Simulation summary

Crystal  Symmetry  System  Theory  Remark  Result
Ti3SnN  Cmcm  -  r²SCAN  -  E_form -1.08 eV per atom
Ba₂CoGe₄Ni₄  C2/m  -  r²SCAN  the magnetic order is undecided  total magnetic moment per atom 0.15 μB/atom
Fe₆Ge₆Na  Immm  -  r²SCAN  -  G-modulus 82 GPa; modulus of elasticity 200 GPa
Au₂BrCl₃  P1̄  (110) facet  r2SCAN+rVV10  -  E_vac − E_F 6.54 eV
C₂TiZr  R3̄m  -  r²SCAN  -  bulk modulus B 242 GPa
IrO₈Ru₃  Immm  -  r²SCAN  -  highest magnetic moment on any atom 0.66 Bohr magnetons; volume magnetization μ_0M 0.05 T; Fermi-level spin polarization magnitude 6 %; energy advantage of parallel spin alignment over the best alternative arrangement -11 meV per magnetic atom
nickel germanate (Ni₂GeO₄)  Fd3̄m  (100) facet  r2SCAN+U  -  ionization potential 6.97 eV
As₅BrCa₈  I4̄  -  r2SCAN+rVV10  -  E_form -1.52 eV per atom